At the DFT-PBEsol level, CuO6Sc3 in P-1, No. 2 (+3% biaxial strain in the (010) plane) (remark: doubtful: two programs disagree under PBEsol) shows a theoretical bandgap energy of 0.56 eV.

At the PBEsol+SOC level, Co3Mo in Pmmn, No. 59 shows a theoretical bandgap energy of 0.00 eV.

At the rSCAN level, O8WZr3 in P1, No. 1 shows a theoretical bandgap energy of 0.00 eV.

At the LC-ωPBE level, ZnSiP2 in P-4m2 shows a theoretical bandgap energy of 6.14 eV. As measured, ZnSiP2 (chalcopyrite, I-42d) has a band gap of 2.07 eV.

According to DFT-HSE06, AsIn4P3 in P3m1, No. 156 (+1.6% uniaxial strain along [0001]) has a theoretical bandgap energy of 0.91 eV.

At the vdW-DF3-opt2 level, Br4MoO in P1, No. 1 shows a theoretical bandgap energy of 0.54 eV.

At the SCAN0 level, ScInS2 in R-3m (-0.5% biaxial strain in the (0001) plane) shows a theoretical bandgap energy of 1.70 eV.

According to DFT-HSE06, AlCuMg in P-62m, No. 189 has a theoretical bandgap energy of 0.00 eV.